Calculated properties

[rev-vdW-DF2] reaction AlH3(N(CH3)3)* → AlH2(N(CH3)3)* + H* on Al-terminated Al3Ti(110) precovered with 7.1 CH3 per nm², slab area 1.4 × 10⁻¹⁴ cm² per cell (remark: the layer has a lower arrangement that the search missed; the layer rearranges into a higher form than its reference, and a lower one may exist; the search may have missed a lower arrangement of the layer; the layer is metastable): stretched Al-H bond length in the TS geometry (bond breaking) = 2.12 Å, rigid-slab imaginary frequency at the first-order saddle point, given as a positive number = 352 cm-1, change in forward activation energy on including zero-point energy = -0.02 eV
[transition-state theory with Eckart tunneling on CCSD(T)//ωB97X-D3(BJ)] gas-phase protolysis B(CH3)3 + CH3C(O)OH → B(CH3)2(OC(CH3)(O)) + CH4 (remark: the same calculation in ωB97M-V missed its lab check on rates): log₁₀[k_∞(100 °C)/(cm³ molec⁻¹ s⁻¹)] = -20.1, log₁₀[k_∞(200 °C)/(cm³ molec⁻¹ s⁻¹)] = -19.2, log₁₀[k_∞(300 °C)/(cm³ molec⁻¹ s⁻¹)] = -18.5, log₁₀[k_∞(400 °C)/(cm³ molec⁻¹ s⁻¹)] = -18.0